DFT results

- I41/a SrMoO4(001) on Fd-3m Si(100): r²SCAN+rVV10 with HSE06 band edges hole barrier from SrMoO₄ into Si -3.63 eV, electron barrier from Si into SrMoO₄ 0.44 eV
- I-42d CuGaSe2(110) on P-4m2 Ga2AsP(112) [zincblende (110)], fit 2: HSE06 (remark: not checked against measurements) hole barrier from CuGaSe₂ into Ga₂AsP -0.08 eV, electron barrier from Ga₂AsP into CuGaSe₂ -0.48 eV
- tetragonal ScPO₄(110) with a monoclinic Ga₂O₃(100) overlayer: r²SCAN+rVV10 with HSE06 band edges hole barrier from Ga₂O₃ into ScPO₄ 1.05 eV, electron barrier from ScPO₄ into Ga₂O₃ -1.49 eV
- cubic MgS(100) with a scheelite-type SrZnF₄(001) overlayer: r²SCAN+rVV10 with HSE06 band edges hole barrier from SrZnF₄ into MgS -2.90 eV, electron barrier from MgS into SrZnF₄ 0.92 eV
- rhombohedral RbDyO₂(0001) with a tetragonal ZnF₂(110) overlayer: r²SCAN+rVV10 with HSE06 band edges (remark: 4f levels left out) hole barrier from ZnF₂ into RbDyO₂ -5.02 eV, electron barrier from RbDyO₂ into ZnF₂ -3.90 eV
- rhombohedral GeTe(11-20) with a rock-salt NiO(100) overlayer: r²SCAN+rVV10 with HSE06 band edges hole barrier from NiO into GeTe -1.19 eV, electron barrier from GeTe into NiO 2.74 eV
- P-3m1 Hf2N2S(01-11) on I-42d SiO2(001): r²SCAN+rVV10 with HSE06 band edges hole barrier from Hf₂N₂S into SiO₂ 3.57 eV, electron barrier from SiO₂ into Hf₂N₂S -2.51 eV
- tetragonal HfO₂(100) with a monoclinic Y₂MoO₆(100) overlayer: r²SCAN+rVV10 with HSE06 band edges hole barrier from Y₂MoO₆ into HfO₂ 0.99 eV, electron barrier from HfO₂ into Y₂MoO₆ -1.98 eV